Computed values

| Compound | Case | Theory | Remark | Result |
|---|---|---|---|---|
| mixed OH- and H-terminated Si(100)-(2×1), one of each on every dimer, OH all on one side of the dimer row | reaction O-H* + O-AlCl2* → (O)2AlCl* + HCl (later ligand exchange; following O-H* + AlCl3 → O-AlCl2* + HCl; the grafted Al is bonded to one O and one OH of the surface), surface cell area 1.18 nm² | ωB97M-V//r2SCAN+rVV10 with a CCSD(T) cluster correction | r2SCAN+rVV10 missed its lab check on barriers | barrier height 1.11 eV; energy barrier of the reverse surface reaction, from adsorbed products 0.07 eV; overall reaction barrier, maximum energy rise from any state to a subsequent state, including product desorption 1.53 eV |
| bare Ge(001)-2×1 surface | reaction SiH4(g) → SiH3* + H* (dissociative adsorption; SiH3 goes to the Sn atom and H to the Ge atom) at neighbouring atoms of two dimers in one row (bare Ge and bare Sn), surface cell area 2.56 nm² | r2SCAN+rVV10 | this method missed its lab check on barriers | surface reaction barrier from the adsorbed reactant, E_act 0.72 eV; ETS relative to separated reactants 0.36 eV; reverse activation barrier Ea(rev) 1.31 eV; ΔE‡_overall, largest rise from any state to a subsequent one 0.72 eV |
| bare W(110) surface | reaction Ru(EtCp)(NC4H4) → Ru(EtCp)* + NC4H4* (Ru(EtCp)(NC4H4) = (ethylcyclopentadienyl)(pyrrolyl)ruthenium), 1.13 nm² surface unit cell | optB88-vdW//r2SCAN+rVV10 | r2SCAN+rVV10 missed its lab check on barriers; a higher saddle may lie on the way; crowded by its periodic images; the adsorbed molecule has a nearly broken bond | ETS − EIS, with the adsorbed state as initial state (IS) 1.06 eV |
| NH2/H-terminated GaN(10-10), with one NH2 per surface Ga and one H per surface N | reaction N-GaMe2* + H → N-GaMe* + CH4 (ligand's removal by a hydrogen atom; following N-H* + GaMe3 → N-GaMe2* + CH4; the grafted Ga is bonded to one N and one NH2 of the surface), surface cell area 0.99 nm² | rev-vdW-DF2//r2SCAN+rVV10 | not checked against measurements; a higher saddle may lie on the way; a lower path may exist; the saddle covers only part of the step; the saddle may be that of another motion | surface reaction barrier from the adsorbed reactant, E_act 0.58 eV; ETS relative to separated reactants 0.55 eV; energy barrier of the reverse surface reaction, from adsorbed products 2.44 eV; overall reaction barrier, maximum energy rise from any state to a subsequent state, including product desorption 0.58 eV |
| OH/NH-covered β-Si3N4(0001), with 6.0 OH nm⁻² and 6.0 NH nm⁻² | reaction N-H* + HfCl4 → N-HfCl3* + HCl, 1.50 nm² surface unit cell | HSE06-D3(BJ)//r2SCAN+rVV10 | r2SCAN+rVV10 missed its lab check on barriers; a higher saddle may lie on the way; a lower path may exist; includes a surface proton's move; other bonds change too; the slab has a lower form | ETS − EIS, with the adsorbed state as initial state (IS) 2.68 eV |
| H-covered GaN(0001), with one Si atom in the nearest like top site that isn't bonded to the site | reaction H* + H* → H2(g) (recombinative desorption) at two neighbouring top atoms (Ga-H and Ga-H), θ(H) = 3/4, in-plane cell area 1.05 nm² | ωB97M-V//r2SCAN+rVV10 | r2SCAN+rVV10 missed its lab check on barriers | barrier height 2.29 eV; energy barrier of the reverse surface reaction, from adsorbed products 0.19 eV |
| amorphous Si2N2O (1.7 NH2/nm², 3.4 OH/nm², 3.4 NH/nm²) | reaction O-H* + Hf(NMe2)4 → O-Hf(NMe2)3* + HNMe2 (with further changes of bonds; Hf(NMe2)4 = tetrakis(dimethylamido)hafnium), 1.18 nm² surface unit cell | ωB97M-V//r2SCAN+rVV10 | r2SCAN+rVV10 missed its lab check on barriers; crowded by its periodic images; its edge-sharing tetrahedra may be unusually reactive; one patch of a glass that a learned potential made; the adsorbed molecule has a nearly broken bond; the slab has a lower form | ETS − EIS, with the adsorbed state as initial state (IS) 0.00 eV |
| α-cristobalite SiO2(101) with mixed OSiMe3/OH termination (2.4 and 2.4 nm⁻², respectively) | etch step (*O)Si(CH3)3 + H2O(g) → (*O)Si(CH3)2(OH) + CH4(g) (H2O replacing CH3), surface unit cell of 1.63 nm² | ωB97M-V//r2SCAN+rVV10 | r2SCAN+rVV10 missed its lab check on barriers | forward activation barrier starting from the adsorbed reactant 2.43 eV; transition state energy with respect to the separated reactants 1.68 eV; transition-state energy relative to the adsorbed products 3.20 eV |
| bare Ti(0001) | etch step CHF3(g) → CHF (on 3 Ti) + 2 F (each on 3 Ti) (CHF3 breaking its C-F bond), 1.19 nm² cell | RPBE//r2SCAN+rVV10 | not checked against measurements; its electronic state is in doubt; r2SCAN+rVV10's magnetism here may be an artefact | forward activation barrier starting from the adsorbed reactant 0.70 eV; transition state energy with respect to the separated reactants 0.82 eV; barrier height for the reverse reaction 6.48 eV; max_(i<j) (Ej − Ei) along the reaction path 0.82 eV |
| AlN(0001) with 3/4 ML NH2 and 1/4 ML NH3 on the top-layer Al atoms | reaction N-H* + MoOF4 → N-MoF4(OH)*, 1.00 nm² surface unit cell | ωB97M-V//r2SCAN+rVV10 | r2SCAN+rVV10 missed its lab check on barriers; a lower path may exist; includes a surface proton's move; other bonds change too; the polar slab has an unscreened field | ETS − EIS, with the adsorbed state as initial state (IS) 0.93 eV |
| bare Ge(001)-(2×1) surface, biaxial strain +1.5% | reaction SiH4(g) → SiH3* + H* (dissociative adsorption) at the two atoms of one dimer (bare Ge and bare Ge), surface cell area 2.64 nm² | HSE06-D3(BJ)//r2SCAN+rVV10 | r2SCAN+rVV10 missed its lab check on barriers | surface reaction barrier from the adsorbed reactant, E_act 0.64 eV; ETS relative to separated reactants 0.17 eV; reverse activation barrier Ea(rev) 1.76 eV; ΔE‡_overall, largest rise from any state to a subsequent one 0.64 eV |
| ruthenium (0001) surface with an ordered (2×2) oxygen adlayer in hcp hollows at 1/4 monolayer coverage | reaction SiMe3(NMe2) → SiMe3* + NMe2* (SiMe3(NMe2) = (dimethylamino)trimethylsilane), 1.01 nm² surface unit cell | rev-vdW-DF2//r2SCAN+rVV10 | r2SCAN+rVV10 missed its lab check on barriers; a higher saddle may lie on the way | ETS − EIS, with the adsorbed state as initial state (IS) 0.65 eV; ETS relative to the separated reactants -0.25 eV |
| a-HfO2 (6.7 OH/nm²) | reaction Hf(NEtMe)4 → HfC12H32N4(H)* (in which the surface's O-H bond parts, with what it took from the surface in brackets; Hf(NEtMe)4 = tetrakis(ethylmethylamido)hafnium) at a full inhibitor layer of acetylacetone (enol) (bound by Hacac + OH* → C5H7O2* + H2O; 3.3 per nm²), less one molecule per cell,, 1.19 nm² surface unit cell | rev-vdW-DF2//r2SCAN+rVV10 | not checked against measurements; crowded by its periodic images; one patch of a glass that a learned potential made | ETS − EIS, with the adsorbed state as initial state (IS) 1.13 eV |
| bare Cu(100) surface | etch step HF(g) → F (on 2 Cu) + H (on 2 Cu) (HF breaking its H-F bond), surface unit cell of 1.01 nm² | rev-vdW-DF2//r2SCAN+rVV10 | not checked against measurements | forward activation barrier starting from the adsorbed reactant 0.56 eV; transition state energy with respect to the separated reactants 0.41 eV; barrier height for the reverse reaction 0.76 eV; max_(i<j) (Ej − Ei) along the reaction path 0.56 eV |
| amorphous SiBCN with 8% H (modelled as Si28B24N54C8H10) | reaction Si-C + NH3 → Si-NH2 + H-C of one molecule with one Si-C bond, at one 1.88 Å bond picked as typical, with the attacked Si bonded to 3 N and 1 C, and the leaving C to 1 B and 3 Si at angles of 77°, 99° and 115° to the bond | PBE0-D3(BJ) on r2SCAN+rVV10 geometries | barely checked against measurements; the glass is a bond-switching model; other bonds change too; this glass's gap and easiest reactions may be those of defects; probably about 0.2 eV too low, to judge by coupled cluster on molecules; the highest of 2 saddles; the H passes by way of another atom; includes the molecule's move from another atom, where it may react more easily; a higher saddle may lie on the way; the search may have missed a lower form | activation energy relative to the molecule's lowest-energy state next to the bond 3.87 eV |
| bare Mo(110) surface | reaction BuPO3H2 → C4H10O3P* + H* (by C-H scission; BuPO3H2 = butylphosphonic acid), 1.12 nm² surface unit cell | rev-vdW-DF2//r2SCAN+rVV10 | r2SCAN+rVV10 missed its lab check on barriers | ETS − EIS, with the adsorbed state as initial state (IS) 0.73 eV; ETS relative to the separated reactants -1.02 eV |
| Si0.5Ge0.5(100)-(2×1), with one H on each dimer atom | reaction PCl3 → PCl2* + Cl* (opening one of the surface's Si-Ge bonds), 1.22 nm² cell | rev-vdW-DF2//r2SCAN+rVV10 | r2SCAN+rVV10 missed its lab check on barriers; a lower path may exist; one random arrangement of the alloy | ETS − EIS, with the adsorbed state as initial state (IS) 1.30 eV; ETS relative to the separated reactants 0.97 eV |
| hydroxylated monoclinic ZrO2(001), with 7.5 bridging OH per nm² | reaction O-H* + O-Hf(C5H5)(NMe2)2* → (O)2Hf(C5H5)(NMe2)* + HNMe2 (later ligand exchange; following O-H* + HfCp(NMe2)3 → O-Hf(C5H5)(NMe2)2* + HNMe2; the grafted Hf is bonded to two O and one OH of the surface), 1.07 nm² cell | HSE06-D3(BJ)//r2SCAN+rVV10 | r2SCAN+rVV10 missed its lab check on barriers | barrier height 0.46 eV; energy barrier of the reverse surface reaction, from adsorbed products 0.48 eV; overall reaction barrier, maximum energy rise from any state to a subsequent state, including product desorption 0.87 eV |
| clean AlAs(110) | reaction Mg(C5H5)2(g) → MgC5H5* + C5H5* (dissociative adsorption; MgC5H5 goes to the As atom and C5H5 to the Al atom) at two bonded surface atoms (bare Al and bare As), 1.36 nm² cell | rev-vdW-DF2//r2SCAN+rVV10 | r2SCAN+rVV10 missed its lab check on barriers; the saddle covers only part of the step | surface reaction barrier from the adsorbed reactant, E_act 0.12 eV; ETS relative to separated reactants -0.81 eV |
| organosilicate glass (SiCOH) with two methyl groups to three Si (modelled as Si27C18O45H54) | reaction Si-CH3 + HF → Si-F + CH4 of one molecule with one Si-CH3 bond, at the bond with the lowest transition state found | PBE0-D3(BJ) on r2SCAN+rVV10 geometries | barely checked against measurements; the glass is a bond-switching model; probably about 0.2 eV too low, to judge by coupled cluster on molecules | activation energy relative to the molecule's lowest-energy state next to the bond 1.81 eV |
| β-ZrF4(100) with one added ZrF4 unit | ligand transfer F* + HCl → Cl* + HF, which hands Cl to the added Zr atom (originally bonded to 6 F), surface unit cell of 1.54 nm² | rev-vdW-DF2//r2SCAN+rVV10 | r2SCAN+rVV10 missed its lab check on barriers; the saddle may be that of another motion | forward activation barrier starting from the adsorbed reactant 0.13 eV; transition state energy with respect to the separated reactants -0.34 eV; transition-state energy relative to the adsorbed products 0.23 eV; overall activation energy with desorption included, taken as the largest climb from any state to a later one 0.94 eV |
| amorphous MoO3 with 4.1 OH/nm² (model of the native oxide on Mo) | reaction O-H* + Ru(acac)2(CO)2 → O-Ru(acac)(CO)2* + Hacac (Ru(acac)2(CO)2 = bis(acetylacetonato)dicarbonylruthenium), 1.46 nm² surface unit cell | HSE06-D3(BJ)//r2SCAN+rVV10 | r2SCAN+rVV10 missed its lab check on barriers; from a constrained structure, not a true saddle; one patch of a glass that a learned potential made | ETS − EIS, with the adsorbed state as initial state (IS) 0.91 eV; ETS relative to the separated reactants -0.35 eV |
| a-Al2O3 (7.2 OH/nm²) | reaction WCl5 → WCl4* + Cl*, 1.11 nm² surface unit cell | ωB97M-V//r2SCAN+rVV10 | r2SCAN+rVV10 missed its lab check on barriers; a higher saddle may lie on the way; an unconfirmed saddle; includes a surface proton's move; one patch of a glass that a learned potential made; other bonds change too; the adsorbed molecule has a nearly broken bond; the slab has a lower form | ETS − EIS, with the adsorbed state as initial state (IS) 0.41 eV |
| organosilicate glass (SiCOH) with one methyl group to each Si (modelled as Si22C22O33H66) | reaction Si-CH3 + HF → Si-F + CH4 of one molecule with one Si-CH3 bond, at the bond with the lowest transition state found | r2SCAN on r2SCAN+rVV10 geometries | barely checked against measurements; the glass is a bond-switching model; probably about 0.2 eV too low, to judge by coupled cluster on molecules | activation energy relative to the molecule's lowest-energy state next to the bond 1.75 eV |